Calculated properties

(101)-oriented CaRhIn surface [Pnma, No. 62] by r2SCAN+rVV10 => surface energy 1.1 J/m2
beta-TaON [P21/c] by a fit to the RPA's screening (on r2SCAN's bands) => inverse range of the screening 1.48 Å⁻¹
alpha-SnO [P4/nmm] by r2SCAN => formation energy -1.4 eV/atom; vs experimental value: formation enthalpy -68.4 kcal/mol (single crystal, 298 K)
Sr₂Pt₂Al [C2/c, No. 15] by r2SCAN => volume 24 Å³/atom
Nb2Pd3Se8 [Pbam] by r2SCAN+rVV10 => computed least direct gap 0.70 eV
Li(NH₃)I [Cmc2₁, No. 36] by HSE06 => computed band gap 5.2 eV
HfW₁₅Ru₄₈ [Fmm2, No. 42] by r2SCAN => net magnetic moment 0.0 μB/atom
Ag₂HgSiSeS₃ [Pc, No. 7] by r2SCAN => computed least direct gap 1.25 eV
O3-NaRhO2 [R-3m], (10-14) surface by r2SCAN => ionization energy 3.7 eV
Y5Te7 [C2/m] by r2SCAN+rVV10 => shear modulus 26 GPa, Young's modulus 65 GPa
SmErPt [Pnma, No. 62] by r2SCAN => formation energy -1.0 eV/atom
Ti3B2 [P4/mbm], (201) surface by r2SCAN => work function 4.1 eV
CaSnBr₄ [C2/m, No. 12] by rev-vdW-DF2 => computed least direct gap 2.58 eV
AgCuHgSiSe4 [I-4] by HSE06 => computed least direct gap 0.85 eV, computed band gap with spin-orbit coupling 0.78 eV
ErInF6 [Fm-3m] by r2SCAN+rVV10 => volume 19 Å³/atom
Lu2Se3 [Fddd] by the study of doping limits (r2SCAN, against HSE06's band edges) => n-type doping limit below the conduction-band bottom -0.97 eV, p-type doping limit above the valence-band top 0.33 eV
HfMoGe [Pnma, No. 62] by r2SCAN, at 300 K with vibrations => volume at 300 K with vibrations by r2SCAN 17.20 Å³ per atom
(213̄0)-oriented Ti₂GaO surface [P6₃/mmc, No. 194] by r2SCAN => work function 3.4 eV
cubic spinel ZnIn₂O₄ by HSE06 => computed least direct gap 2.97 eV, computed band gap with spin-orbit coupling 2.95 eV
LuMg₂SbO₆ [R3, No. 146] by r2SCAN => density 6.38 g/cm³, energy above competing phases 17 meV/atom, cohesive energy 5.45 eV/atom
Mg₂ZnSeS₂ [Cmc2₁, No. 36], Be at an interstitial site by the study of a defect in DD-RSH-CAM (with r2SCAN's lattice and size correction) => defect's donor level by DD-RSH-CAM, below the conduction-band bottom 1.27 eV, defect's deepest level by DD-RSH-CAM, from the nearer band edge 1.48 eV
AgMg₂InSe₄ [Cm, No. 8], Fe at an interstitial site by the study of a defect (r2SCAN+rVV10, against HSE06's band edges) => defect's formation energy in mid-gap, under the growth that favours it 1.98 eV, interstitial's formation energy in mid-gap, from its element 1.75 eV
Tm3Cu3Sb4 [I-43d] by the Wannier-Mott model (on r2SCAN's masses and permittivity) (remark: by the Wannier-Mott model; 4f levels left out) => computed binding energy of the exciton that the optical gap counts 0.01 eV
CaNiO₂ [R3̄m, No. 166] by r2SCAN+U => net magnetic moment 0.0 μB/atom